formula, space group, system, method, result, experimental value
ZrTa2Al4, No. 139, -, DFT-r2SCAN, theoretical density 7.64 g/cm³; energy relative to the most stable decomposition products 28 meV atom⁻¹; cohesive energy 5.56 eV atom⁻¹; density of states at the Fermi level 0.23 per eV per atom, -
As2Te2S, No. 166, -, r2SCAN+rVV10, theoretical density 5.66 g/cm³; energy relative to the most stable decomposition products 31 meV atom⁻¹; cohesive energy 2.88 eV atom⁻¹, -
cubic perovskite BaMoO3, Pm-3m, -, DFT-r2SCAN, theoretical density 7.01 g/cm³; energy relative to the most stable decomposition products -26 meV atom⁻¹; cohesive energy 5.87 eV atom⁻¹; density of states at the Fermi level 0.31 per eV per atom, "density 7.08 g/cm³ (cubic perovskite, theoretical density)"
Nd3Te2, Pnma, -, DFT-r2SCAN, theoretical density 7.17 g/cm³; energy relative to the most stable decomposition products -13 meV atom⁻¹; density of states at the Fermi level 0.51 per eV per atom, -
Fe2Co3Ge, P-3m1, -, DFT-r2SCAN, theoretical density 8.64 g/cm³; energy relative to the most stable decomposition products 2 meV atom⁻¹; cohesive energy 4.77 eV atom⁻¹; density of states at the Fermi level 0.20 per eV per atom, -
BiSc5Te4, No. 71, -, DFT-r2SCAN, theoretical density 6.07 g/cm³; energy relative to the most stable decomposition products 64 meV atom⁻¹; cohesive energy 4.34 eV atom⁻¹; density of states at the Fermi level 0.68 per eV per atom, -
Cu2MgSn3S8, R-3m, no spin, DFT-r2SCAN, theoretical density 4.46 g/cm³, "Cu2MgSn3S8 (cubic, Fd-3m): density 4.49 g/cm³ (powder, calculated from lattice parameters, X-ray)"
Tl2Ni3S4, Fmmm, -, r2SCAN+rVV10, theoretical density 6.62 g/cm³; energy relative to the most stable decomposition products -1 meV atom⁻¹; cohesive energy 4.00 eV atom⁻¹, -
In5SnSb3Te, P1, -, r2SCAN+rVV10, theoretical density 5.60 g/cm³; energy relative to the most stable decomposition products 10 meV atom⁻¹; cohesive energy 2.96 eV atom⁻¹, -
Ca2AgAl, No. 63, -, DFT (LDA), theoretical density 3.78 g/cm³; energy relative to the most stable decomposition products 35 meV atom⁻¹; density of states at the Fermi level 0.65 per eV per atom, -
Ti15WS32, No. 166, -, r2SCANh, theoretical density 3.41 g/cm³; energy relative to the most stable decomposition products 47 meV atom⁻¹, -
NaV2O4, No. 15, -, r2SCAN+U, theoretical density 3.77 g/cm³; energy relative to the most stable decomposition products 37 meV atom⁻¹, -
Co4Si, No. 2, -, DFT-r2SCAN, theoretical density 8.23 g/cm³; energy relative to the most stable decomposition products 73 meV atom⁻¹; cohesive energy 4.83 eV atom⁻¹; density of states at the Fermi level 0.73 per eV per atom, -
Cs4SCl2, No. 141, -, r2SCAN+rVV10, theoretical density 3.52 g/cm³; energy relative to the most stable decomposition products 63 meV atom⁻¹; cohesive energy 3.08 eV atom⁻¹, -
Ag2InGaS4, I-4, -, DFT-r2SCAN, theoretical density 4.76 g/cm³; energy relative to the most stable decomposition products 0 meV atom⁻¹; cohesive energy 3.45 eV atom⁻¹, -
W54C, No. 123, ISPIN = 1, DFT-r2SCAN, theoretical density 19.03 g/cm³; cohesive energy 7.92 eV atom⁻¹; density of states at the Fermi level 0.423 per eV per atom, -
silver zinc phosphate, No. 173, -, DFT-r2SCAN, theoretical density 4.84 g/cm³; energy relative to the most stable decomposition products 29 meV atom⁻¹; cohesive energy 4.48 eV atom⁻¹, -
Y5SnTe5, C2/m, -, r2SCAN+rVV10, theoretical density 5.74 g/cm³; energy relative to the most stable decomposition products -14 meV atom⁻¹; cohesive energy 4.99 eV atom⁻¹; density of states at the Fermi level 0.22 per eV per atom, -
chalcopyrite magnesium silicon arsenide, No. 122, -, DFT-r2SCAN, theoretical density 3.59 g/cm³; energy relative to the most stable decomposition products -21 meV atom⁻¹; cohesive energy 3.45 eV atom⁻¹, -
Zr6Mn7, No. 12, -, DFT-r2SCAN, theoretical density 6.62 g/cm³; energy relative to the most stable decomposition products 36 meV atom⁻¹; cohesive energy 4.47 eV atom⁻¹; density of states at the Fermi level 0.95 per eV per atom, -
Ba5SrO6, No. 12, -, DFT-r2SCAN, theoretical density 5.84 g/cm³; energy relative to the most stable decomposition products 13 meV atom⁻¹; cohesive energy 5.19 eV atom⁻¹, -
ZrSi2-type LuGe2, -, -, DFT-r2SCAN, theoretical density 8.88 g/cm³; energy relative to the most stable decomposition products 8 meV atom⁻¹; cohesive energy 4.62 eV atom⁻¹; density of states at the Fermi level 0.37 per eV per atom, -
La12HfNi23Rh36, No. 187, -, DFT-r2SCAN, theoretical density 9.85 g/cm³; energy relative to the most stable decomposition products 36 meV atom⁻¹; cohesive energy 5.33 eV atom⁻¹; density of states at the Fermi level 0.91 per eV per atom, -
Nb3Ni3Ga2, No. 63, -, DFT-r2SCAN, theoretical density 8.53 g/cm³; energy relative to the most stable decomposition products 133 meV atom⁻¹; cohesive energy 5.13 eV atom⁻¹; density of states at the Fermi level 0.80 per eV per atom, -